Ca/1T-HfS₂ monolayer with one upper-face S monovacancy (one Ca atom, no substrate), adsorption site on approach from below by r2SCAN+rVV10 (remark: this method missed its lab check) -> out-of-plane position relative to the sheet center plane -2.94 angstrom
lone Si atom on freestanding monolayer h-BN hosting a 21.8° tilt boundary of 5–7 rings with homonuclear B–B bonds, landing site on approach from the lower side, the relaxed defect's two faces being inequivalent (one labelled upper) by r2SCAN+rVV10 -> out-of-plane height above the sheet mid-plane -1.64 angstrom, Bader net charge Q_Si 0.81 e, m_Si within the PAW augmentation sphere 0.00 μ_B, shortest distance between the guest Si and the N atoms of the sheet 2.07 angstrom, shortest distance between the guest Si and the B atoms of the sheet 2.19 angstrom, maximum displacement of the membrane atoms 0.33 angstrom